Simulation summary

Au<sub>4</sub>K<sub>4</sub>SeS<sub>3</sub> (Pm, no. 6) by r²SCAN => atomic volume 31.6 Å³ per atom
In<sub>4</sub>AgCd<sub>3</sub>Sr<sub>4</sub> (Pm, no. 6) by SevenNet-0 (machine-learned potential) => compression modulus 33 GPa
Hg<sub>5</sub>S<sub>2</sub>Te<sub>3</sub> (R3m, no. 160) by PBEsol => atomic volume 30.7 Å³ per atom
AgZnSr<sub>2</sub>P<sub>2</sub> (P-6m2, no. 187) by PET-OMat-S (machine-learned potential) => C44 27.92 GPa, ν (Hill average) 0.290, longitudinal wave velocity of the polycrystalline aggregate 4.257 km s⁻¹, v<sub>t</sub> (polycrystal) 2.314 km s⁻¹, Debye temperature Θ<sub>D</sub> from the average sound velocity 268.5 K
GaRuZn (Cmcm, no. 63) by optB88-vdW (remark: doubtful: it includes the strain energy of another functional's geometry) => ΔE<sub>f</sub> -0.11 eV atom⁻¹
VTiSi<sub>2</sub> (P2/m, no. 10) by LDA (remark: doubtful: it includes the strain energy of another functional's geometry) => ΔE<sub>f</sub> -0.49 eV atom⁻¹
CoCu<sub>7</sub> (Fm-3m, no. 225) by PBEsol (remark: not the ground state) => ΔE<sub>f</sub> 0.09 eV atom⁻¹
BaSiF<sub>6</sub> (Fm-3m, no. 225) by PBEsol+D3 => lowest optical phonon frequency at Γ (imaginary shown as negative) -57.49 cm^-1
Ag<sub>2</sub>KCs<sub>3</sub>Sb<sub>2</sub> (Pm, no. 6) by PET-OMat-S+D3(BJ) (machine-learned potential) => compression modulus 16 GPa
PtNb (P4/nmm, no. 129), with the lattice vectors of WPt by LDA => calculated band-gap energy 0.00 eV [measured: unstrained PtNb (phase not stated): band gap 0 eV (a metal, no gap)]
Ag<sub>2</sub>Ba<sub>2</sub>SeTeF<sub>2</sub> (P4mm, no. 99) by PET-MAD-S 1.6 (machine-learned potential) => compression modulus 48 GPa
AuYS<sub>2</sub> (C2/m, no. 12) by PBEsol => atomic volume 26.0 Å³ per atom
RbK2NaCl4 (P2/m) by TM => ΔE<sub>f</sub> -2.00 eV atom⁻¹
Mo<sub>2</sub>AsP (Pmc2<sub>1</sub>, no. 26) by HISS => atomic volume 14.9 Å³ per atom
CuLaBaS<sub>4</sub> (I4mm, no. 107) by MACE-MPA-0 (machine-learned potential) => lowest optical phonon frequency at Γ (imaginary shown as negative) 65.29 cm^-1
r-BN (R3m), +2% uniaxial strain along [11-20], other dimensions held by LDA => E<sub>strain</sub> 9.697 meV atom⁻¹, σ<sub>uniaxial</sub> (tensile > 0) 17.94 GPa
Mg<sub>2</sub>Na<sub>2</sub>AsSb (P4mm, no. 99) by PBEsol => ΔE<sub>f</sub> -0.55 eV atom⁻¹
Al<sub>2</sub>Ga<sub>3</sub>P<sub>2</sub>N<sub>3</sub> (R3m, no. 160) by r²SCAN => mass density 4.220 g/cm³, mean nearest-neighbor separation 2.017 Å, a-axis length 3.420 Å, lattice constant c 42.78 Å, average N-site bond length (4 nearest neighbors) 2.024 Å
PtRuO<sub>4</sub> (Cmmm, no. 65), biaxially strained by +2.4% in the (001) plane by HSE06 (remark: doubtful: the run may have ended in a false, metastable or unconverged electronic or spin state; without LO-TO splitting) => highest optical phonon frequency at Γ 723 cm^-1
Bi3AsSe6 (R3m) by MACE-MPA-0+D3(BJ) (machine-learned potential) => isotropic shear modulus μ (Hill approximation) 17.66 GPa, polycrystalline Young's modulus (Hill) 46.39 GPa, C11 78.29 GPa, C12 31.94 GPa, C13 29.70 GPa, C33 47.09 GPa
rocksalt ZrN, +2.4% uniaxial deformation along [001] by r²SCAN => resistivity ρ at 300 K 15.9 uOhm cm [measured: unstrained ZrN (fcc, Fm-3m): resistivity 21 μΩ cm]
Pt<sub>2</sub>PdSb<sub>2</sub> (R-3m, no. 166), uniaxially strained by +2% along [1-100], zero transverse strain by PET-OMat-S (machine-learned potential) => lowest optical phonon frequency at Γ (imaginary shown as negative) 49.47 cm^-1
RaHfO3 (Pm-3m) by r²SCAN => electron effective mass m* 0.51 m_0
SnInCu<sub>2</sub>Ba (I-4m2, no. 119) by PBEsol => atomic volume 22.8 Å³ per atom